Q: What does binary-encounter-Bethe (BEB) theory on G0W0 levels//ωB97X-D3(BJ) give for gaseous MgCl(OMe) (name: chloro(methoxo)magnesium) (remark: not checked against measurements)?
A: The electron kinetic energy at the ionisation cross-section peak (E_peak) is 70 eV.

Q: What does DFT-r2SCAN give for the fluorine interstitial (F(i)) in B-Nb2O5?
A: The Bader charge on F for defect charge state q = -1 is -0.74 e.

Task: estimate the rev-vdW-DF2 result for Zr(CH3O)(CH3) on Si-terminated ZrSi2(021) (cell axes c < a < b).
Answer: nearest surface Si distance from adsorbate Zr 2.60 Å, shortest adsorbate-surface Zr-Zr bond length 3.23 Å, nearest surface Zr distance from adsorbate C 2.71 Å, internal Zr-C bond length of the adsorbate 2.26 Å, internal Zr-O bond length of the adsorbate 1.92 Å and internal C-O bond length of the adsorbate 1.41 Å

Task: estimate the PBEsol (partly with r2SCAN force constants) + T-matrix result for a rhenium atom occupying a carbon lattice site (Re(C)) in 4H-SiC (4H, C(k) site, q = +1, 2 unpaired electrons, off-center Re) (remark: not checked against measurements; the defect's scattering is probably a little low; a charged defect's resonance can depend on the cell's size; leaves out scattering by the defect's spin or reorientation; from a small supercell, whose images affect the defect strongly).
Answer: lowest frequency of resonant phonon scattering, identified from phase shifts, sharp or broad 3.3 THz

Q: What does optB88-vdW//rev-vdW-DF2 give for RuF3(ads) on RuAl(110) with Al/Ru termination (remark: the same calculation in rev-vdW-DF2 missed its lab check on binding energies)?
A: The Gibbs adsorption energy within the harmonic approximation at 200 °C and 10 Pa is -3.85 eV, the Gibbs adsorption energy within the harmonic approximation at 300 °C and 10 Pa is -3.54 eV and the Gibbs adsorption energy within the harmonic approximation at 400 °C and 10 Pa is -3.24 eV.

Q: What does optB88-vdW//rev-vdW-DF2 give for the reaction CH3OH* → CH2OH* + H* on Ru(0001) precovered with 0.6 p-cymene per nm² (1.59 nm² cell, cymene: p-cymene) (remark: not checked against measurements)?
A: The ΔE of reaction with adsorbates at infinite separation is -0.08 eV.

Task: estimate the DFT-HSE06 result for a C vacancy near the SiO2 interface on both polar faces of 4H-SiC (model 3) (4H-SiC(000-1) C face against SiO2, interface 2, 3.2 Å into the 4H-SiC, 4 Si nearest neighbours) (remark: one site in one model; a metastable level; a nearby site is lower; a lower state of another sort isn't counted; this method missed its lab check).
Answer: E_vert(+2 → +1) − E_V in 4H-SiC 1.95 eV, E_relax after vertical transition (+2 → +1) 0.60 eV, E_vert(+1 → +2) − E_V in 4H-SiC 0.68 eV, E_relax after vertical transition (+1 → +2) 0.68 eV and mass-weighted atomic displacement on charge capture or emission, ΔQ (+2/+1) 2.2 amu^½ Å

Q: What does DFT-PBEsol give for the band of the bend of GeH bonded to three Ge (2 modes per cell) beside the reacting site before the step SiH3CH3(g) → SiH2CH3* + H* (at two bonded surface atoms (bare Ge and bare Ge)) on H-terminated Ge(110) (apart from the reaction site) (A_cell = 1.4 nm²) (remark: not checked against measurements)?
A: The infrared band strength per cell for out-of-plane polarisation is 1.2 km/mol.